Computed values

We ran HSE06 on Al on In's site in ZnInGaO4 [R3m] (ordered model, neutral) (remark: its small supercell probably lowers the symmetry) and found that its Al self-force constant along the softest principal axis is 10.6 eV/Å², its intermediate principal value of the onsite force-constant tensor Φii of the aluminum atom is 14.0 eV/Å² and its maximum principal value of the onsite force-constant tensor Φii of the aluminum atom is 14.0 eV/Å².